First-principles data

crystal, symmetry, system, theory, remark, result, observed
rhombohedral Ti₄Ru, "R3̄m, No. 166", "(101̄0) surface, 6.4 Å thick film", DFT-PBEsol, -, E_vac − EF 3.61 eV, -
cubic Hf₃Si, "Pm3̄m, No. 221", "(111) surface, 12.2 Å thick film", DFT-r2SCAN, -, surface energy per unit area 1.73 J m⁻², -
cubic HfRh₃B, "Pm3̄m, No. 221", "neutral boron-site vacancy (V_B), 35-site supercell", DFT-r2SCAN, -, average outward displacement of the defect's nearest neighbors -0.072 Å; maximum atomic displacement in the host lattice 0.122 Å, -
tetragonal Mo₂NiAl₅, "P4/mmm, No. 123", "neutral antisite nickel on the aluminum sublattice (Ni_Al) (next to 8 Al and 4 Mo), 32-site supercell", vdW-DF3-opt2, -, density of states N(E) averaged over approximately EF ± 0.4 eV 0.746 states/eV per atom, -
tetragonal CrGeO₄, "I4₁md, No. 109", "(100) surface, 9.3 Å thick film", DFT (LDA), -, E_vac − EF 5.94 eV, -
monoclinic Ta₃Mo₃CN₅, "P2, No. 3", -, DFT-r2SCAN, -, bulk modulus 360 GPa, -
monoclinic ordered Sn₀.₈Ge₀.₂S₀.₈Se₁.₂, "Cm, No. 8", "ultrathin sheet, 1 monolayer", r2SCAN+D3(BJ)-ATM, -, VBM depth below vacuum 6.37 eV, -
monoclinic ordered Mg₀.₅Zn₀.₅S₀.₈₇₅Se₀.₁₂₅, "Pm, No. 6", "neutral sulfur-site vacancy (V_S) (site 7 of 7), pure-element reservoirs, 32-atom supercell", r2SCAN+D3(BJ), doubtful: it includes the strain energy of another functional's geometry, formation energy E_f 4.78 eV, -
ZrVSe4, P21, -, DFT-PBEsol, -, a-axis lattice constant 5.563 Å; unit cell dimension b 6.538 Å; c 6.559 Å, -
α-PbO₂, "Pbcn, No. 60", -, BLYP+D3(BJ), doubtful: it relaxed to a cell whose proportions differ from the given one's by over 8%, formation energy -1.00 eV per atom, "formation enthalpy = -63.2 kcal/mol (α, 298 K)"
MnRuFeAl, R3m, "neutral Ru-on-Mn antisite, 32-atom cell, from the pure elements", MACE-MPA-0 (machine-learned potential), -, formation energy E_f 1.18 eV, -
orthorhombic Co₂PtNi₃, "Amm2, No. 38", "(010) surface, 6.4 Å thick film", PET-OMat-S (machine-learned potential), -, surface energy per unit area 2.27 J m⁻², -
rhombohedral Rb₂ScAgF₆, "R3̄, No. 148", -, DFT-HSE06, -, calculated max. energy gap near EF 5.365 eV; calculated ε(lowest unoccupied) − ε(highest occupied) 5.365 eV, -
K2PbSSe, P21/m, "(010) surface, 6.5 Å film", DFT-PBEsol, -, calculated minimum direct band gap 2.162 eV, -
monoclinic ordered ZnS₀.₃₇₅Te₀.₆₂₅, "Pm, No. 6", "neutral zinc-site vacancy (V_Zn) (site 1 of 8), pure-element reservoirs, 32-atom supercell", DFT (LDA), doubtful: it includes the strain energy of another functional's geometry, formation energy E_f 2.25 eV, -
hexagonal Pd₆Sn₂Si, "P6̄2m, No. 189", "(101̄0) surface, 6.0 Å thick film", OFR2, -, density of states N(E) averaged over approximately EF ± 0.2 eV 0.337 states/eV per atom, -